Calculated properties

compound  system  theory  remark  ΔE_seg, 5th atomic layer → surface layer (< 0 if favourable) [eV]  ΔE_seg from the 5th to the 3rd atomic layer (negative favours segregation) [eV]
bare InP(111)A-(2×2)  neutral Ga atom on In's site, 1.80 nm² cell  RPBE//r2SCAN+rVV10  r2SCAN+rVV10 missed its lab check  0.02  -0.03